Calculated properties

With DFT-r2SCAN, we obtain for CaLaNi2N2 (P-4m2) (remark: the magnetic order is undecided) a maximum atomic magnetic moment μ_max of 0.45 μB, a volume magnetization μ0M of 0.13 T, a magnitude of the spin polarisation of the Fermi-level density of states of 89 % and an energy advantage of parallel spin alignment over the best alternative arrangement of 3.4 meV per magnetic atom.

Calculations on GeAsTe (P3m1) with DFT-r2SCAN yield a ρ_calc of 5.64 g/cm3, a signed distance to the hull of all other phases (positive above) of 77 meV atom⁻¹, an E_coh of 2.99 eV atom⁻¹ and a DOS(EF) of 0.09 per eV per atom.

Calculations on BaNiRuP2 (I-4m2) with DFT-r2SCAN (remark: the magnetic order is undecided) yield a magnetic moment of 0.1 μB/atom.

Calculations on sodium bismuth tetrafluoride (I4_1/a) with DFT-r2SCAN yield an atomic volume of 14 Å³/atom.